N12 gives neutral Cu<sub>Sb</sub> (5-fold site) in BaPdCuSb<sub>2</sub> in #129 (relative to the pure elements, supercell of 30 atoms) (remark: doubtful: it includes the strain energy of another functional's geometry) an E<sub>f</sub> of 2.26 eV. HSE06+D3(BJ) gives Hf<sub>2</sub>ZrNbS<sub>8</sub> in #6 a density of states within about 0.4 eV of the Fermi energy of 0.232 states/eV per atom. hybrid DFT (HSE06) gives ZrRhAu in #107 a density of states within about 0.2 eV of the Fermi energy of 0.430 states/eV per atom and an average electron speed at the Fermi level of 3.190 10⁵ m/s. r²SCAN+D3(BJ) gives Ga<sub>2</sub>TeSe in #62 an orientationally averaged effective hole mass (harmonic average) of 0.303 m₀.